* K2MnCl4Br2 [I4/mmm]: DFT (PBEsol) (remark: without LO-TO splitting) highest optical phonon frequency at Γ 346 cm-1
* hexagonal CoLa [P63/mmc]: r2SCAN meta-GGA (remark: doubtful) magnetic moment 0.29 Bohr magnetons per atom
* RhNiAgRu3 [Amm2]: DFT (PBEsol) volume per atom 13.6 Å3/atom
* monoclinic PtSn2TaS8 [P2/m]: r2SCAN+rVV10 lattice constant a 6.200 Å, b-axis length 3.586 Å, lattice parameter c 11.60 Å, crystallographic density Dx 5.603 g cm⁻³, avg. NN distance rNN 2.494 Å, interaxial angle β in the conventional cell 90.06 degrees
* hexagonal Pd7Mo [P-6m2]: DFT (PBEsol) lowest zone-centre optic mode frequency (negative when imaginary) 42.77 cm-1
* triclinic C10H12Br2CuN4O2 [P-1], pressure: 2 GPa: r2SCAN+D3(BJ) maximum distance from Cu to its first-shell neighbors 2.003 Å, change in cell volume -9.983 %
* Co2RhNi2Al5 [Amm2]: PET-OMat-S (machine-learned potential) volume per atom 12.2 Å3/atom
* NbAg [P4/nmm]: SCAN calculated electronic band gap 0.00 eV
* vacancy-ordered double perovskite rubidium chloroplatinate, (001) plane strained biaxially by +1%, remaining dimensions unchanged: HSE06 hybrid DFT calculated electronic band gap 3.30 eV
* Pd3Ge [P63/mmc]: DFT (PBEsol) calculated electronic band gap 0.00 eV
* orthorhombic cobalt digermanide [Cmce], under biaxial strain of +3% in the (100) plane: MACE-MPA-0 (machine-learned potential) energy relative to the unstrained structure 17.79 meV atom⁻¹, average in-plane normal stress (+ tensile, − compressive) 6.070 GPa
* rhombohedral In2AgAu2Pt [R3m]: r2SCAN+rVV10 electronic DOS in a window of about ±0.2 eV centered on the Fermi energy 0.367 states/eV per atom
* tetragonal Zn2Ca2Sr3Ba5 [I4mm], I4mm ordering, 53% unlike pairs: HSE06 hybrid DFT calculated electronic band gap 0.00 eV
* rhombohedral Al4ZnP4S [R3m]: DSH calculated smallest valence-to-conduction band gap at the same k-point 3.476 eV
* trigonal MnEu2H6 [P-3m1], constrained to the Eu2MgH6 lattice: DFT (PBEsol) calculated electronic band gap 0.00 eV
* CaLa2O4 [Fd-3m]: r2SCAN meta-GGA C44 41.12 GPa, ν_VRH 0.332, longitudinal acoustic velocity (polycrystalline average) 5.465 km s⁻¹, polycrystalline transverse sound velocity 2.744 km s⁻¹, Debye temperature ΘD from the average sound velocity 345.6 K